Formula; Symmetry; Case; Functional; Remark; Formation energy [eV]
rhombohedral S8Zr5; R-3m; neutral Zr vacancy defect (site 2 of 3), 26-atom host supercell, Zr-rich regime; PET-OMat-S (machine-learned potential); -; 2.51
orthorhombic Cu2Se2SnTe2Zn; Fmm2; neutral Se vacancy defect, 32-atom supercell, referenced to the pure elements; BEEF-vdW; doubtful: it includes the strain energy of another functional's geometry; 1.58
rhombohedral Fe2LaO6Sc; R3; neutral Sc on the Fe site (site 1 of 2), 40-atom supercell, referenced to the pure elements; r2SCAN; -; -5.63
Y2Rh3Si; R-3m; neutral Si vacancy, 24-atom cell, from the pure elements; HSE06; doubtful: it includes the strain energy of another functional's geometry; 3.79